Q: What does r2SCAN+rVV10 give for C<sub>6</sub>H<sub>4</sub>BrHgNO<sub>2</sub> [C2/c]?
A: The electron effective mass parallel to the layers is 1.0 m₀, the n-type DOS effective mass is 1.1 m₀, the effective DOS N<sub>c</sub> (T = 300 K) is 2.8e+19 per cm³, the energy offset of the second conduction band from the first is 0.02 eV, the m<sub>h</sub>* is 6.2 m₀ and the hole mass m<sub>h</sub> along the layers is 4.7 m₀.

Q: What does HSE06 give for beta-Na<sub>3</sub>SbS<sub>4</sub>?
A: The calculated direct band gap is 3.14 eV, the bandgap calculated with spin–orbit coupling (SOC) is 3.10 eV and the calculated direct gap E<sub>g</sub>,dir with spin-orbit coupling included is 3.13 eV.

Task: estimate the r2SCAN+rVV10 result for the nickel chromium selenide NiCrSe<sub>4</sub> [C2/m].
Answer: volume dependence of the magnetic moment, ∂ln m/∂ln V 0.43 and bulk modulus −V(∂P/∂V) 41.9 GPa

Q: What does r2SCAN give for AgAuZn intermetallic [P-6m2]?
A: The optical reflectivity R at 450 nm is 74 %, the optical reflectivity R at 550 nm is 81 %, the optical reflectivity R at 633 nm is 81 % and the optical reflectivity R at 650 nm is 80 %.